Calculated properties

| compound | symmetry | functional | remark | result |
|---|---|---|---|---|
| Rb3DyTa2O8 | P-3m1 | DFT-r2SCAN | 4f levels left out | calculated minimum vertical gap between the valence and conduction bands 5.06 eV; calculated band gap with SOC 4.98 eV; calculated direct band gap with SOC 5.02 eV |
| orthorhombic CaZrO3 | Pnma | DFT-HSE06 | - | calculated minimum vertical gap between the valence and conduction bands 5.64 eV; calculated band gap with SOC 5.63 eV |
| C14H15NO | Pc | DFT-HSE06 | - | calculated minimum vertical gap between the valence and conduction bands 4.39 eV; calculated band gap with SOC 4.39 eV |
| CrTlNa2Cl8 | P2/m | DFT-HSE06 | - | calculated minimum vertical gap between the valence and conduction bands 2.68 eV; calculated band gap with SOC 2.44 eV |
| CsAcSe2 | R-3m | r²SCAN+rVV10 | - | calculated minimum vertical gap between the valence and conduction bands 2.86 eV; calculated band gap with SOC 2.54 eV |
| PbU3O8 | P-1 | DFT-HSE06 | - | calculated minimum vertical gap between the valence and conduction bands 1.96 eV |
| Na5SnP3 | P21/c | DFT-r2SCAN | - | calculated minimum vertical gap between the valence and conduction bands 1.54 eV; calculated band gap with SOC 1.54 eV |
| aluminum fluoride oxide | P2_1/c | DFT-r2SCAN | - | calculated minimum vertical gap between the valence and conduction bands 6.03 eV |